DFT results

Y3LuB4 (Cm), -1.6% biaxial strain in the (001) plane by r2SCAN meta-GGA → near-Fermi-level density of states (DOS, window half-width ≈ 0.2 eV) 0.578 states/eV per atom, elastic strain energy 6.276 meV atom⁻¹, half-trace of the in-plane stress tensor (compression negative) -3.548 GPa
C1 Ge2 Sn1 (R3m, rhombohedral), (0001)-plane biaxial strain: +2%, cell clamped out of plane by DFT-LDA → near-Fermi-level density of states (DOS, window half-width ≈ 0.2 eV) 0.069 states/eV per atom
Al1 Ir1 (Pm, monoclinic), in the AgAl lattice by HSE06 hybrid DFT (remark: doubtful: the average over energy may be far from the value at the Fermi level itself, and can even change the other way) → near-Fermi-level density of states (DOS, window half-width ≈ 0.2 eV) 0.218 states/eV per atom
Ga3 P1 Sb2 (P3m1, trigonal) by r2SCAN+D3(BJ) → near-Fermi-level density of states (DOS, window half-width ≈ 0.2 eV) 0.031 states/eV per atom
Al1 Cd1 Y4 Zn2 (R-3m, rhombohedral) by r2SCAN+D3(BJ) → near-Fermi-level density of states (DOS, window half-width ≈ 0.2 eV) 0.744 states/eV per atom
WPtCu (P4/nmm), +1% biaxial strain in the (110) plane by r2SCAN meta-GGA → near-Fermi-level density of states (DOS, window half-width ≈ 0.2 eV) 0.439 states/eV per atom, elastic strain energy 2.119 meV atom⁻¹, half-trace of the in-plane stress tensor (compression negative) 2.321 GPa
Cu2 V1 (Immm, orthorhombic) by DFT (PBEsol) → near-Fermi-level density of states (DOS, window half-width ≈ 0.2 eV) 0.679 states/eV per atom, ⟨vF⟩ 2.599 10⁵ m/s, shear modulus (VRH average) 53.00 GPa, Hill Young's modulus EH 145.2 GPa, free-carrier plasma energy averaged over all directions 3.950 eV, direction-averaged ρλ 13.70 10⁻¹⁶ Ω m²
Al1 Ti2 W1 (Fm-3m, cubic) by LDA (VWN) → near-Fermi-level density of states (DOS, window half-width ≈ 0.2 eV) 0.709 states/eV per atom, ⟨vF⟩ 3.104 10⁵ m/s
C4 Hf1 Nb1 Si2 (P3m1, trigonal) by mBEEF → near-Fermi-level density of states (DOS, window half-width ≈ 0.2 eV) 0.352 states/eV per atom
BaMg2Si2 (I4/mmm) by WC → near-Fermi-level density of states (DOS, window half-width ≈ 0.2 eV) 0.303 states/eV per atom
marcasite OsN2 by r2SCAN meta-GGA → near-Fermi-level density of states (DOS, window half-width ≈ 0.2 eV) 0.259 states/eV per atom
Ca3 Cd1 (Pm-3m, cubic) by DFT (PBEsol) → near-Fermi-level density of states (DOS, window half-width ≈ 0.2 eV) 1.260 states/eV per atom
Cu1 Sn1 (P6/mmm, hexagonal) by DFT-LDA → near-Fermi-level density of states (DOS, window half-width ≈ 0.2 eV) 0.403 states/eV per atom
C4 Nb1 W3 (Cmm2, orthorhombic) by revTPSS → near-Fermi-level density of states (DOS, window half-width ≈ 0.2 eV) 0.361 states/eV per atom
ZrPt3Si2 (P6/mmm) by HSE06 hybrid DFT → near-Fermi-level density of states (DOS, window half-width ≈ 0.2 eV) 0.576 states/eV per atom, shear modulus (VRH average) 40.01 GPa, Hill Young's modulus EH 112.9 GPa, C11 243.6 GPa, C12 181.1 GPa, C13 173.6 GPa
C1 Ge3 Pb1 Si3 (R3m, rhombohedral) by r2SCAN meta-GGA → near-Fermi-level density of states (DOS, window half-width ≈ 0.2 eV) 0.040 states/eV per atom
Ta4Nb3 (I4/mmm) by HSE06 hybrid DFT → near-Fermi-level density of states (DOS, window half-width ≈ 0.2 eV) 1.135 states/eV per atom
YAuAgIn (F-43m) by r2SCAN-L → near-Fermi-level density of states (DOS, window half-width ≈ 0.2 eV) 0.379 states/eV per atom, ⟨vF⟩ 7.429 10⁵ m/s
NiAs-type PtSn (P63/mmc), +1.5% biaxial strain in the (0001) plane, other dimensions held by r2SCAN meta-GGA → near-Fermi-level density of states (DOS, window half-width ≈ 0.2 eV) 0.361 states/eV per atom, ⟨vF⟩ 10.12 10⁵ m/s, elastic strain energy 8.938 meV atom⁻¹, half-trace of the in-plane stress tensor (compression negative) 4.397 GPa
Cd1 Pd1 (Pm-3m, cubic), in the PdIn lattice by HSE06 hybrid DFT → near-Fermi-level density of states (DOS, window half-width ≈ 0.2 eV) 0.352 states/eV per atom
MgCuNiAl (F-43m) by HSE06 hybrid DFT → near-Fermi-level density of states (DOS, window half-width ≈ 0.2 eV) 0.275 states/eV per atom, ⟨vF⟩ 11.36 10⁵ m/s, shear modulus (VRH average) 55.67 GPa, Hill Young's modulus EH 143.1 GPa, C11 153.3 GPa, C12 90.01 GPa
Zr8In (I4/mmm) by DFT-LDA → near-Fermi-level density of states (DOS, window half-width ≈ 0.2 eV) 1.162 states/eV per atom
Au4 V1 (I4/mmm, tetragonal), under biaxial strain of -1.5% in the (001) plane by r2SCAN meta-GGA → near-Fermi-level density of states (DOS, window half-width ≈ 0.2 eV) 0.598 states/eV per atom, elastic strain energy 2.782 meV atom⁻¹, half-trace of the in-plane stress tensor (compression negative) -1.785 GPa
Sn3Ge5 (R3m) by HSE06 hybrid DFT → near-Fermi-level density of states (DOS, window half-width ≈ 0.2 eV) 0.065 states/eV per atom
Ir1 Mg2 Ni1 (Fm-3m, cubic) by HSE06 hybrid DFT → near-Fermi-level density of states (DOS, window half-width ≈ 0.2 eV) 0.309 states/eV per atom, ⟨vF⟩ 8.589 10⁵ m/s
Br6 Cu2 Mo1 (R-3, rhombohedral) by r2SCAN+rVV10 (remark: doubtful: the run may have ended in a false, metastable or unconverged electronic or spin state) → near-Fermi-level density of states (DOS, window half-width ≈ 0.2 eV) 1.128 states/eV per atom, electron spin polarization in an energy window around EF -44.42 %, highest spin moment of any atom 2.334 μ_B
Cu2In2Sn (P-3m1), on the lattice of Rh2In2Sn by DFT (PBEsol) → near-Fermi-level density of states (DOS, window half-width ≈ 0.2 eV) 0.340 states/eV per atom, free-carrier plasma energy averaged over all directions 7.611 eV, in-plane Drude plasma frequency 7.815 eV, intraband plasma frequency ωp (E ∥ c) 7.187 eV, direction-averaged ρλ 9.415 10⁻¹⁶ Ω m², resistivity–mean free path product in the basal plane 8.954 10⁻¹⁶ Ω m²
Ir1 Ni1 Pt2 Ta2 Zn2 (C222, orthorhombic), under biaxial strain of +1.6% in the (001) plane by r2SCAN meta-GGA → near-Fermi-level density of states (DOS, window half-width ≈ 0.2 eV) 0.582 states/eV per atom, elastic strain energy 9.393 meV atom⁻¹, half-trace of the in-plane stress tensor (compression negative) 6.429 GPa
C1 Nb1 Ti1 (R3m, rhombohedral) by HISS+SOC → near-Fermi-level density of states (DOS, window half-width ≈ 0.2 eV) 0.498 states/eV per atom, ⟨vF⟩ 4.890 10⁵ m/s
C3 Si5 (Amm2, orthorhombic), at 12 GPa by HSE06 hybrid DFT → near-Fermi-level density of states (DOS, window half-width ≈ 0.2 eV) 0.238 states/eV per atom
Hf3 Si1 (Pm-3m, cubic) by r2SCAN meta-GGA (remark: doubtful) → near-Fermi-level density of states (DOS, window half-width ≈ 0.2 eV) 0.671 states/eV per atom
YScAu2Ge2 (P3m1), +1.6% biaxial strain in the (0001) plane by DFT (PBEsol) (remark: doubtful: the average over energy may be far from the value at the Fermi level itself, and can even change the other way) → near-Fermi-level density of states (DOS, window half-width ≈ 0.2 eV) 0.248 states/eV per atom